| formula | symmetry | system | method | remark | result |
|---|---|---|---|---|---|
| Cu4Pt | C2/m, #12 | - | EAM (force field) | - | G_Hill 55.96 GPa; Young's modulus (Voigt–Reuss–Hill average) 149.8 GPa; Poisson's ratio from the Hill-averaged bulk and shear moduli 0.339; polycrystalline P-wave velocity 4.245 km/s; transverse wave speed cT in a polycrystalline solid 2.097 km/s; θD from the mean sound velocity 308.5 K |
| PbSiO3 | Pm-3m | -1.5% biaxial strain in the (001) plane | DFT-PBEsol | doubtful: two programs disagree under PBEsol | wavenumber of the lowest-lying optical phonon at the Brillouin zone centre (negative if imaginary) 69.87 cm⁻¹ |